{"compound": "Ba2Ti11O24", "space_group": "P1", "method": "DFT-r2SCAN", "remark": "signs depend on the cell's orientation", "piezoelectric stress coefficient (e31) [C/m²]": -0.11, "piezoelectric stress coefficient (e32) [C/m²]": 0.22, "piezoelectric stress coefficient (e33) [C/m²]": 0.48, "piezoelectric stress coefficient (e34) [C/m²]": -0.36, "piezoelectric stress coefficient (e35) [C/m²]": -0.21, "piezoelectric stress coefficient (e36) [C/m²]": -0.25}